An O atom (bonded to 1 In, 1 Ga and 1 Zn; 2.57 Å from the defect) at interstitial H (charge -1; as a hydroxyl; nearest metals Ga at 2.4 Å, In at 2.5 Å, In at 2.8 Å, In at 3.0 Å and In at 3.6 Å) in amorphous In-Ga-Zn oxide (In:Ga:Zn = 3:2:1) was studied in r²SCAN (remark: such values missed their lab check; a learned potential made the glass; it may ionize in a larger cell; metals trap two of the electrons, and in HSE06 such forms are almost never as stable as charge +1), where its quadrupole coupling C_Q of ¹⁷O equals 4.89 MHz and its field-gradient asymmetry η equals 0.48.
Within HSE, a defect pair of substitutional cadmium on the gallium site and substitutional manganese on the gallium site in wurtzite gallium(III) nitride (P63mc) (charge -1, spin 2, about Cs symmetry, nucleus: Ga with 4 N at 1.94 to 1.95 Å, 3.2 Å from the atom with the most spin, mean of 2 alike) (remark: the isotropic part lacks core polarization) is found to have a principal ⁶⁹Ga hyperfine value (smallest in size) of 11.9 MHz, a principal ⁶⁹Ga hyperfine value (middle in size) of 12.7 MHz and a principal ⁶⁹Ga hyperfine value (largest in size) of 14.8 MHz.
Within HSE, o-ZrO2 (Pca2_1) anion-codoped with N (1.56% of the anion sites) and Cl (1.56% of the anion sites) (σ = 0, Zr32O62NCl supercell) (remark: not checked against measurements) is found to have a Hill bulk modulus of 199 GPa and a Hill shear modulus of 105 GPa.
a single adatom of Na on a one-layer-thick WSe2 sheet was studied in rev-vdW-DF2 (remark: the same calculation in r2SCAN+rVV10 missed its lab check on metal adatoms), where its adsorption energy from the free atom (negative if bound) equals -0.705 eV.